First-principles data

According to r2SCAN, Be<sub>2</sub>TeSe(100) surface in P-4m2, #115 (BeSe-terminated, with BeTe beneath and, on the other side, BeTe-terminated, with BeSe beneath) has a mean surface energy of 0.45 J/m² and a mean tensile surface stress averaged over directions of 0.4 N/m.
According to r2SCAN, NpRh<sub>2</sub>Ge<sub>2</sub>(001) surface in I4/mmm, #139 (Np-terminated, with Ge beneath and, on the other side, Ge-terminated, with 2 Rh beneath) has a mean surface energy of 1.31 J/m² and a mean tensile surface stress averaged over directions of 0.2 N/m.